First-principles data

GGA-PBEsol predicts that TaSiTe (P4/nmm) has a ρ of 9.04 g cm⁻³ and a N(E_F) of 0.44 per eV per atom. r²SCAN predicts that Au₂BaH₂ (P6̄m2, hexagonal) has a ρ of 9.09 g cm⁻³, an E_coh of 3.17 eV atom⁻¹ and a N(E_F) of 0.141 per eV per atom.